DFT results

Ti2TaAlIr4Co8 (Fmm2) | GAM (remark: doubtful: it includes the strain energy of another functional's geometry) | energy of mixing from TiTaIr2Co4 and TiAlIr2Co4 in the Pmm2 structure: 4.112 meV/atom